First-principles data

Task: estimate the r2SCAN+rVV10 result for an isolated sheet of InGeTe (R3̄m, rhombohedral) (2 layers).
Answer: electron affinity 4.98 eV